{"formula": "amorphous In-Ga-Zn oxide (In:Ga:Zn = 10:1:1)", "case": "metal with a share of the trapped electrons at an O vacancy holding one H (charge -1; with two electrons trapped on metals)", "xc": "HSE06 on r²SCAN geometries", "remark": "such values missed their lab check, which had only other elements; a learned potential made the glass; most sites may ionize in a larger cell; some sites aren't minima in HSE06; some sites include a lasting rearrangement of the glass; most sites are probably less stable than at charge +1", "absolute value of C_Q(¹¹⁵In), averaged over 33 In-occupied sites [MHz]": 249, "unsigned quadrupolar coupling C_Q of the ¹¹⁵In nucleus, lowest value among 33 sites where the species is In [MHz]": 102, "¹¹⁵In quadrupole coupling e²qQ/h (C_Q), largest magnitude among 33 sites occupied by In [MHz]": 503, "variability (1 SD) in the magnitude of the ¹¹⁵In QCC (C_Q) across 33 In-occupied sites [MHz]": 91, "site-averaged magnitude of C_Q for ¹¹⁵In coordinated to 3 O (6 sites) [MHz]": 240, "¹¹⁵In NQCC magnitude abs(C_Q), averaged over the 4 sites where it is bonded to 3 O and 1 H [MHz]": 198}
{"formula": "amorphous In2O3", "case": "nearest metal to an H on metal at an O vacancy holding one H (charge +1)", "xc": "LAK on r²SCAN geometries", "remark": "such values missed their lab check, which had only other elements; a learned potential made the glass; some sites include a lasting rearrangement of the glass", "absolute value of C_Q(¹¹⁵In), averaged over 21 In-occupied sites [MHz]": 193, "unsigned quadrupolar coupling C_Q of the ¹¹⁵In nucleus, lowest value among 21 sites where the species is In [MHz]": 58, "¹¹⁵In quadrupole coupling e²qQ/h (C_Q), largest magnitude among 21 sites occupied by In [MHz]": 327, "variability (1 SD) in the magnitude of the ¹¹⁵In QCC (C_Q) across 21 In-occupied sites [MHz]": 77, "¹¹⁵In NQCC magnitude abs(C_Q), averaged over the 8 sites where it is bonded to 4 O and 1 H [MHz]": 202, "¹¹⁵In NQCC magnitude abs(C_Q), averaged over the 13 sites where it is bonded to 5 O and 1 H [MHz]": 188}
{"formula": "amorphous InGaZnO₄ cooled from the melt at 3 K/ps", "case": "metal with a share of the trapped electrons at interstitial H (charge -1; with two electrons trapped on metals)", "xc": "HSE06 on r²SCAN geometries", "remark": "such values missed their lab check, which had only other elements; a learned potential made the glass; most sites may ionize in a larger cell; some sites aren't minima in HSE06; most sites include a lasting rearrangement of the glass; most sites are probably less stable than at charge +1", "absolute value of C_Q(¹¹⁵In), averaged over 33 In-occupied sites [MHz]": 316, "unsigned quadrupolar coupling C_Q of the ¹¹⁵In nucleus, lowest value among 33 sites where the species is In [MHz]": 112, "¹¹⁵In quadrupole coupling e²qQ/h (C_Q), largest magnitude among 33 sites occupied by In [MHz]": 526, "variability (1 SD) in the magnitude of the ¹¹⁵In QCC (C_Q) across 33 In-occupied sites [MHz]": 98, "site-averaged magnitude of C_Q for ¹¹⁵In coordinated to 3 O (8 sites) [MHz]": 318, "site-averaged magnitude of C_Q for ¹¹⁵In coordinated to 4 O (18 sites) [MHz]": 346}